ZnTe, doped with 10^17.5 cm⁻³ Li, grown at 600 °C with anion share 1 | VASP (PBEsol with hybrid band edges) (remark: in holes, at the solubility limit) | base-10 logarithm of the doping limit per cm³: 17.84
layer of wurtzite-phase AlN 5 micrometres thick containing 7 × 10¹⁵ dopants per cubic centimetre | DFT-PBEsol | energy relative to the phase-separated binaries: 0.0 meV per atom
Y<sub>2</sub>MgSn<sub>2</sub> (P4/mbm, #127) | DFT (r2SCAN) | net magnetization: 0.0 μB per atom
Rh2GaSi (P21/m) | DFT (r2SCAN) | ΔH<sub>f</sub>: -0.7 eV/atom
OsRhPt<sub>7</sub>Au (Pm, #6) | DFT (r2SCAN) | theoretical E<sub>g</sub>: 0.0 eV
In<sub>4</sub>AsP<sub>3</sub> under +1.8% strain | DFT-PBEsol | energy relative to the phase-separated binaries: 4.5 meV per atom
NpAsTe (P2<sub>1</sub>/m, #11) | DFT (r2SCAN) | ρ: 9.11 g/cm3 | energy above the lowest-energy combination of other phases: -65 meV per atom | crystal binding energy relative to isolated atoms: 4.34 eV/atom | DOS at the Fermi level: 0.23 per eV per atom
ScCu<sub>2</sub> (I4/mmm, #139) | DFT (r2SCAN) | ρ: 6.42 g/cm3 | crystal binding energy relative to isolated atoms: 4.18 eV/atom | DOS at the Fermi level: 0.36 per eV per atom
Ba(BrO<sub>3</sub>)Br (R3m, #160) | DFT (r2SCAN) | ΔH<sub>f</sub>: -0.9 eV/atom
BaPdPb(010) surface (Pnma, #62) | DFT (r2SCAN) | surface energy: 0.6 J m⁻²
Sr<sub>2</sub>Ir (P-3m1, #164) | DFT-PBE | ΔH<sub>f</sub>: 0.0 eV/atom
cubic BaF2 (Fm-3m) | r2SCAN+rVV10 | ΔH<sub>f</sub>: -4.2 eV/atom [observed: formation enthalpy -1207.1 kJ/mol (298 K)]
Ba<sub>2</sub>Ru<sub>2</sub>HgAs<sub>2</sub>(001) surface (P4/mmm, #123) | r2SCAN+rVV10 | surface energy: 0.7 J m⁻²
NiPtGa (C2/m, #12) | DFT (r2SCAN) | V/N: 13 Å3/atom
Zr<sub>2</sub>Si<sub>2</sub>AsTe (P4/nmm, #129) | DFT (r2SCAN) | net magnetization: 0.0 μB per atom
SrThSc<sub>2</sub>Si<sub>2</sub> (P4/nmm, #129) | DFT (r2SCAN) (remark: the magnetic order is undecided) | maximum local magnetic moment: 0.18 Bohr magnetons | saturation magnetization: 0.00 T | absolute value of the spin polarization at E<sub>F</sub>: 0.0 % | energetic preference for ferromagnetism over the lowest-lying alternative ordering: 0.0 meV per magnetic atom
SiO<sub>2</sub>-LAU at T = 380 K and p = 3 bar | PBE-D3(BJ) | E − E<sub>quartz</sub>: 11.5 kJ/mol per T
double perovskite strontium aluminum niobate | DFT (r2SCAN) | energy gain upon hole self-trapping: 0.22 eV | STH level depth: 1.02 eV
LaTbNi<sub>2</sub>Si<sub>4</sub> (Amm2, #38) | DFT (r2SCAN) | V/N: 17 Å3/atom
calcium orthosilicate (Ca<sub>2</sub>SiO<sub>4</sub>) (P2<sub>1</sub>/c, #14) | DD-r2SCANH | offset of the lowest direct gap above the band gap computed with DD-r²SCANH: 0.00 eV
BP:Be (N_Be = 10^20.4 cm⁻³, T<sub>growth</sub> = 725 °C, anion share = 0.4) | VASP (PBEsol with hybrid band edges) | log10 of the hole concentration in cm⁻³: 19.22 | thermal ionisation energy of the acceptor: 0.0792 eV | decimal logarithm of the compensation charge density in cm⁻³: 19.89 | thermodynamic supersaturation: 0.735 eV
GaP:Zn (N_Zn = 10^18.25 cm⁻³, T<sub>growth</sub> = 850 °C, anion share = 0.7) | VASP (PBEsol) | log10 of the hole concentration in cm⁻³: 18.14 | thermal ionisation energy of the acceptor: 0.0404 eV | decimal logarithm of the compensation charge density in cm⁻³: 13.79 | thermodynamic supersaturation: -0.825 eV
+0.3%-strained GaAs with germanium doping of 1×10¹³ cm⁻³ | VASP (r2SCAN) (remark: the next with an even envelope) | spacing to the next energy level: 12.3 meV
AgRhF<sub>4</sub> (P2<sub>1</sub>/c, #14) | PET-OMat, on slabs that it relaxed and DFT didn't | Wulff-averaged surface energy from slabs optimized solely with a machine-learned force field: 0.44 J m⁻² | area fraction of the dominant facet family in the Wulff shape (slabs relaxed by MLIP only): 54 % | flatness of the Wulff polyhedron from surface slabs optimised solely by an ML potential: 1.08 | equilibrium crystal shape (ECS) elongation from MLIP-only slab relaxations: 1.23 | Wulff particle sphericity Ψ (slabs relaxed by MLFF only): 0.88
GdPtGe (Pnma, #62) | DFT (r2SCAN) | V/N: 20 Å3/atom
Ca<sub>5</sub>Pt<sub>2</sub>Bi (I4/mcm, #140) | DFT (r2SCAN) | ρ: 5.89 g/cm3 | energy above the lowest-energy combination of other phases: 6 meV per atom | crystal binding energy relative to isolated atoms: 3.93 eV/atom | DOS at the Fermi level: 0.63 per eV per atom
ZrTeSe<sub>4</sub> (Cmc2<sub>1</sub>, #36) | optB86b-vdW | V/N: 28 Å3/atom
KLiZnO<sub>2</sub> (I-4m2, #119) | DFT (r2SCAN) | net magnetization: 0.0 μB per atom
Al-doped Ge (10^20.2 cm⁻³) grown at 720 °C | Our DFT code (r2SCAN) | log10 of the hole concentration in cm⁻³: 20.20 | thermal ionisation energy of the acceptor: 0.00709 eV | thermodynamic supersaturation: -0.367 eV
LaRuSi<sub>3</sub> (I4mm, #107) | DFT (r2SCAN) | V/N: 18 Å3/atom
Y2CuO2Br3 (Pm) | r2SCAN+rVV10 | theoretical E<sub>g</sub>: 0.4 eV
Ga in Si(001) at +3% strain under H at Δμ = −0.365 eV | DFT (r2SCAN) | surface energy γ: 0.686 J m⁻² | surface-clearing potential: -1.07 eV | average surface stress: 0.390 N/m | absolute chemical potential offset from the nearest phase boundary: 0.16 eV | segregation energy (E<sub>segr</sub>): -0.394 eV